## Si3N4, recoiling N atom, β-Si3N4 structure, on a threefold axis, bonded to 3 Si, 182-atom cell at 0 K, kicked about 3° off the line of one of its bonds, towards that neighbour, 3° from pointing at a bonded neighbour, 87° from the c axis, on a line that passes 0.1 Å from the Si atom 1.7 Å ahead
r2SCAN molecular dynamics results
remark: not checked against measurements; a lower window of damage may have been missed; from the kinematics of one head-on collision with a free atom
threshold H ion energy for any lasting displacement damage: 196 eV
threshold He ion energy for any lasting displacement damage: 71.0 eV
threshold B ion energy for any lasting displacement damage: 49.9 eV
threshold F ion energy for any lasting displacement damage: 50.2 eV
threshold Ar ion energy for any lasting displacement damage: 63.9 eV
threshold As ion energy for any lasting displacement damage: 92.5 eV

## NbP (space group I41md, No. 109), substrate-free layer, 1.09 nm thick, parallel to the (112) plane, 10 atomic planes, asymmetric terminations, Nb-terminated upper surface with an ordered array of 3.4 Cl adatoms per nm², 300 K, current parallel to [11-1]
PBEsol on rescaled r2SCAN geometries results
remark: not checked against measurements; functionals differ widely on its moments
width-normalised ballistic conductance for a chemical potential shift of -0.2 eV: 1.97 G₀/nm
width-normalised ballistic conductance for a chemical potential shift of -0.1 eV: 2.27 G₀/nm
width-normalised ballistic conductance for a chemical potential shift of +0.1 eV: 2.83 G₀/nm
width-normalised ballistic conductance for a chemical potential shift of +0.2 eV: 2.77 G₀/nm